Calculated properties

Crystal & Space group & Method & Net magnetic moment [μB/atom] \\
\hline
HfMoSn2Se8 & C2/m & r²SCAN+rVV10 & 0.16 \\